According to LDA, Cd2HgS2Se [P3m1] has a K0 of 61 GPa. At the PET-OMAD-S (machine-learned potential) level, PtWSi [Pnma] shows a K0 of 249 GPa. According to PBE, SnSi3 [Fmm2] (on the lattice of GeSi3) has a K0 of 103 GPa. According to SevenNet-l3i5 (machine-learned potential), Ni3Co3FeMn [P-4m2] has a K0 of 196 GPa. According to PBE, AlY2ScN4 [P-42m] has a K0 of 130 GPa. According to PET-OMAD-S (machine-learned potential), MgHgS2 [P63mc] has a K0 of 57 GPa. At the SevenNet-l3i5+D3(BJ) (machine-learned potential) level, Zn2HfPbO6 [R3] shows a K0 of 153 GPa. At the PET-OMat-S (machine-learned potential) level, FeLi2Te2 [P-4m2] (remark: not the ground state) shows a K0 of 25 GPa. At the PBEsol level, BAlAsSb [R3m] shows a K0 of 83 GPa. According to MACE-MPA-0 (machine-learned potential), Ga2AsSb [P-4m2] (on the lattice of In2AsSb) has a K0 of 18 GPa. At the PBEsol level, In2GaP2As [P3m1] (on the lattice of In2GaP2Sb) shows a K0 of 46 GPa. According to SevenNet-0 (machine-learned potential), AgAuS [Cmcm] has a K0 of 33 GPa. At the PBEsol level, Pb3Mg [Pm-3m] shows a K0 of 46 GPa. According to SevenNet-l3i5 (machine-learned potential), LuGa3O6 [R3] has a K0 of 170 GPa. According to AM05, rocksalt TiN [Fm-3m] has a K0 of 303 GPa. As measured, TiN (Fm-3m) has a bulk modulus of 292 GPa. According to SevenNet-0+D3(BJ) (machine-learned potential), Ga2Cu3ScO6 [C2/m] has a K0 of 142 GPa.